First-principles data

1. ordered W0.75Mo0.25O3 (P4, No. 75): PBEsol a 5.224 Å, lattice parameter c 7.922 Å
2. ordered Al0.75Ga0.25As (P-43m, No. 215): PBEsol (remark: doubtful: it includes the strain energy of another functional's geometry) AlAs–GaAs mixing energy (F-43m endmembers as reference) 3.026 meV/atom